Calculated properties

* rhombohedral GaAl3PSb3(11-20) slab (No. 160), 10.6 Å thick film: DFT (LDA) electron affinity (EA) 4.44 eV